DFT results

* B2 Ba1 Ge1 O6 (R-3, #148): PBEsol static dielectric constant 11
* ScAlB4 (P6/mmm), 2 + 2 superlattice: PBEsol computed band gap 0.0 eV
* Mg2 O4 Pt1 (Cmmm, #65): r2SCAN computed smallest direct gap 2.260 eV
* MgZn4Se2Te3 (R3m), -1% uniaxial strain along [1-100]: HSE06 computed band gap 1.5 eV
* Al1 Ca1 Ga3 O7 (P1, #1), [010] axis strained uniaxially by +2%: HSE06 longest distance from O to its first shell of neighbours 1.891 Å, mean transverse strain -0.762 %
* Ag2Hg2P2Se3S5 (P1): rMS-RPBEl hole mass (harmonic mean over directions) 0.774 m_e
* Ag2 Be1 Sn1 Te4 (I-42m, #121): PBEsol (remark: without LO-TO splitting) highest zone-center phonon frequency 462 cm⁻¹
* ZnHg2SSe2 (Cmc21): PBEsol bulk modulus 59 GPa
* Au1 Cu1 Ga1 In1 Se2 Te2 (P1, #1): PBEsol mean distance from Se to its 4 nearest neighbours 2.520 Å
* Ge1 Mn2 S4 (I-42m, #121): PBEsol+SOC largest spin moment on one atom 3.795 μB, largest orbital moment on one atom, in size 0.004 μB [lab value: Ge1 Mn2 S4 (orthorhombic, Pnma): ordered moment = 4.7 μB (for Mn, 4.2 K)]
* Co4AlIn2Ge (Pmmm): r2SCAN density 8.739 g/cm³, mean distance to the nearest neighbour 2.539 Å, lattice constant a 3.012 Å, lattice constant b 4.220 Å, lattice constant c 8.448 Å, mean distance from Al to its 14 nearest neighbours 2.790 Å
* Ni4 W1 (I4/mmm, #139): r2SCAN net magnetic moment 0.5 μB per atom